NaLiZnO2 [C2/m], (100) surface plane, 15.8 Å slab; HSE06; mean nearest-neighbour distance: 1.980 Å; extent of the slab's atomic coordinates along the surface normal: 14.31 Å; separation of the closest pair of atoms: 1.896 Å
BaSrPt2Al3 [Cm]; GGA-PBEsol; density of states N(E) averaged over approximately EF ± 0.4 eV: 0.489 states/eV per atom; VRH shear modulus G: 34.56 GPa; E_VRH: 89.18 GPa; maximum zone-centre vibrational frequency of the computational cell: 324.9 cm-1; excess enthalpy over a mechanical mixture of C2/m Sr2Pt2Al3 and C2/m Ba2Pt2Al3: 11.46 meV atom⁻¹; Poisson's ratio (Voigt–Reuss–Hill average): 0.290
ScMn4Al8 [I4/mmm], neutral Al_Mn, periodic cell with 26 atoms; rSCAN; density of states N(E) averaged over approximately EF ± 0.4 eV: 0.517 states/eV per atom
Pd3Au4Bi [I4/mmm], neutral V_Au, pure-element reservoirs, 32-atom supercell; GGA-PBEsol; formation enthalpy: 0.95 eV
Y4Ir4Ga [C2/m], neutral Ga_Ir (9-fold site), periodic cell with 27 atoms; r²SCAN; avg. 1NN radial relaxation around the defect (+ outward, − inward): 0.035 Å; maximum displacement of a host atom from its unrelaxed position: 0.095 Å
Cu8SnGe [P422]; WC (remark: doubtful: it includes the strain energy of another functional's geometry); excess enthalpy over a mechanical mixture of P4/nbm Cu4Ge and P4/nbm Cu4Sn: 15.44 meV atom⁻¹
WMoS2Se2 [C2/m]; HSE06+D3; average layer-to-layer distance: 6.519 Å
InSiTe3 [P-31m], Fe_In, 1 out of 6; LDA+SOC (remark: doubtful: the moment doesn't fit the electron count, so bands are partly filled on this k-mesh); total magnetic moment per cell: 3.445 μB; maximum site-projected spin moment: 2.957 μB; largest magnitude of the atomic orbital moment μL: 0.158 μB
Cd3ZnSTe3 [R3m], neutral Cd_Zn, pure-element reservoirs, 32-atom supercell; LDA (remark: doubtful: it includes the strain energy of another functional's geometry); formation enthalpy: -0.08 eV
FePt3 [P4/mmm], Ag_Pt (site 1 of 2), 1 out of 24; GGA-PBEsol; density of states N(E) averaged over approximately EF ± 0.4 eV: 0.920 states/eV per atom; total magnetic moment per cell: 0.000 μB; maximum site-projected spin moment: 3.304 μB
Rb2NaP [P63/mmc], (10-10) surface plane, 18.2 Å slab; r2SCAN+SOC (remark: doubtful: it includes the strain energy of another functional's geometry); surface energy σ: 0.47 J/m^2
Rb4IrO4 [I4/m], (100) surface, 12.2 Å film; HISS (remark: not the ground state); net spin moment: 0.33 μB per atom